Calculated properties

According to PBEsol, the (110) Hf4C3N surface (space group P4/mmm) (film thickness 4.6 Å) has a density of states N(E) averaged over approximately EF ± 0.2 eV of 0.263 states/eV per atom.

According to BEEF-vdW, a thin (010)-oriented layer of Ag-Cu compound Ag5Cu (~8 Å slab cut parallel to {11-20} of the hexagonal parent structure, with Cd occupying the outermost Ag sites) has a density of states N(E) averaged over approximately EF ± 0.2 eV of 0.307 states/eV per atom.

According to HSE06, the (10-10) surface of HfMoAs (space group P-62m) (12.2 Å film) has a density of states N(E) averaged over approximately EF ± 0.2 eV of 0.372 states/eV per atom.

According to HSE06, the (10-10) face of Y-Ni-Cu-Al compound Y3NiCu2Al3 (space group P-62m) (film thickness 12.0 Å) has a density of states N(E) averaged over approximately EF ± 0.2 eV of 0.674 states/eV per atom.